DFT results

Calculations on O substituting for C adjacent to Ga substituting for Si (O_C–Ga_Si) in 4H-silicon carbide (space group P63mc) (4H polytype, charge 0, spin 1/2, on the hexagonal site of Si and the quasi-cubic site of C, about C1 symmetry, nucleus: Si with 4 C at 1.88 to 1.90 Å, 2.88 Å from the atom with the most spin) with hybrid DFT (HSE06) yield a net spin on the atom (in its Voronoi cell) of 0.036 electrons, a net s spin on the atom (in its PAW sphere) of 0.006 electrons, a net p spin on the atom (in its PAW sphere) of 0.004 electrons and a net d spin on the atom (in its PAW sphere) of 0.008 electrons.